Calculated properties

## PtSnSe [P213], 119Sn Mössbauer spectroscopy
r²SCAN results
tin isomer shift referenced to SnO2 or CaSnO3: 1.99 mm/s
QS(Sn): -1.87 mm/s
tin electric field gradient (V_zz): 22.5 ×10²¹ V/m²
Sn-site field-gradient asymmetry parameter: 0.00

## Sr5H(PO4)3 [P63/m]
r²SCAN results
hole effective mass in the ab plane: 13 m_0
effective hole mass along the crystallographic c axis: 1.7 m_0

## Al(SeH)Se [Pm]
r²SCAN+rVV10 results
calculated electronic band gap: 3.29 eV

## Cs3Au3Bi2 [R-3m]
r²SCAN+rVV10 results
bismuth electric field gradient (V_zz): 6.70 ×10²¹ V/m²
Bi-site field-gradient asymmetry parameter: 0.00
modulus of the bismuth nuclear quadrupole coupling e²Qq/h: 68.4 MHz
frequency of the uppermost Bi NQR line: 11.4 MHz

## Sr2Cu4ZnGe3 [P-4m2]
r²SCAN results
modulus of the zinc nuclear quadrupole coupling e²Qq/h: 6.91 MHz
frequency of the uppermost Zn NQR line: 2.07 MHz

## NaSn2VBr8 [P2/m]
r²SCAN+U+rVV10 results
E_form: -1.01 eV/atom

## Rb2ThUN4 [P2/m]
r²SCAN results
splitting of the top two valence bands: 0.39 eV

## LaYMg3 [Imma]
r²SCAN results
DOS(E_F): 0.71 per eV per atom

## Mg6ZnSb [Amm2]
r²SCAN results
modulus of the antimony nuclear quadrupole coupling e²Qq/h: 96.0 MHz
frequency of the uppermost Sb NQR line: 26.9 MHz

## HfVB2 [Amm2]
r²SCAN results
V spin moment magnitude (with SOC): 0.44 Bohr magnetons

## Sr2CrReO6 [Fm-3m]
r²SCAN+U results
ε_1 at 633 nm: 5.1
Im(ε) at 633 nm: 0.07

## Ba2Fe2O5 [Imma]
r²SCAN+U results
C44: 53.1 GPa
C55: 41.4 GPa
C66: 69.2 GPa